DFT results

## NaAg2TlSe2 (P-3m1), As_Se, substituted fraction x = 1/18
vdW-DF results
remark: doubtful: it includes the strain energy of another functional's geometry
energy of substitution: 1.55 eV